Computed values

Calculations on LuHBr2 (space group R3m) with vdW-DF-cx yield a volume of 20.8 Å3/atom.